First-principles data

Formula & Space group & Case & Functional & Result \\
\hline
ScAcTeO$_{6}$ & P312 & - & DFT (PBEsol) & elastic Debye temperature 390.1 K \\
TlKCl$_{2}$ & R$\bar{3}$m & point defect $\mathrm{V_{Tl}}^{×}$, 28-atom cell & DFT (r2SCAN) & mean outward shift of the defect site's first shell of neighbours 0.184 Å; largest shift of a host atom 0.233 Å \\
Sc3RhPt3 & R-3 & Zr substituting for Sc, 8.33% Zr & DFT (PBEsol) & density of states within about 0.4 eV of the Fermi level 0.516 states/eV per atom \\
Y3Au2Zn & P4/mmm & (110) surface, 7.5 Å film & MGGAC & work function 3.57 eV \\